Simulation summary

When Pb0.5Ba0.5ZrO3/LaScO3 (substrate: Pb0.5Ba0.5ZrO3(001)) is calculated with a dielectric-dependent hybrid + SOC (remark: this method failed a lab check: barrier for electrons), the conduction band offset Ec(second layer) − Ec(first layer) is 1.203 eV. When PtTeSe/MoTeS bilayer is calculated with r2SCAN+rVV10, the interface binding energy is 16.50 meV/Å², the d_int is 3.313 Å and the interfacial dipole step ΔV is -0.04 eV. When SiGe(110) with a Nb2AlC overlayer is calculated with r2SCAN with HSE06 band edges (remark: this method failed its lab check), the φBn is 0.51 eV and the φBp is 0.52 eV. We ran r2SCAN+rVV10 with HSE06 band edges on a Ra(110)/GaP(110) Schottky contact (remark: this method failed a lab check: a barrier's change between two metals on one substrate) and found that its φBn is 0.84 eV and its φBp is 1.37 eV. When a CdSnP2(101)/ZnSnAs2(101) stack, coincidence cell 3 is calculated with r2SCAN+rVV10 with dielectric-dependent hybrid r2SCAN band edges (remark: not checked against measurements), the valence band offset Ev(film) − Ev(substrate) is -0.45 eV and the conduction band offset Ec(film) − Ec(substrate) is 0.21 eV. When InAs/CdSe (substrate: CdSe(110)) is calculated with HSE06 + SOC (remark: this method failed a lab check: barrier for electrons), the conduction band offset Ec(second layer) − Ec(first layer) is 0.316 eV. We ran r2SCAN+rVV10 on Ti(0001) deposited on NiO(100) and found that its minimum interfacial distance is 1.96 Å. We ran r2SCAN+rVV10 on YZn(110) deposited on c-BN(110) (remark: this method failed a lab check: work of separation) and found that its work of separation W_sep is 1.54 J/m^2.